With SevenNet-0+D3(BJ) (machine-learned potential), we obtain for a neutral Se vacancy (site 1 of 4) in SnPtSe4 (P-3m1) (48-atom cell, from the pure elements) a formation energy of 1.0 eV.

With DFT-r2SCAN, we obtain for a neutral vacant platinum site (8-fold site) in MgTi2Pt2CuZn2 (P-4m2) (vs. pure elements, 32 atoms/cell) a formation energy of 3.5 eV.

Calculations on a neutral vacant aluminum site (next to 2 N) in Ga6Al2N5As3 (P1) (vs. pure elements, 32 atoms/cell) with PET-MAD-S 1.6 (machine-learned potential) yield a formation energy of 2.5 eV.

With DFT-HSE06, we obtain for a neutral P vacancy (site 1 of 6) in In7P6Sb (P1) (28-atom cell, from the pure elements) (remark: doubtful: it includes the strain energy of another functional's geometry) a formation energy of 3.1 eV.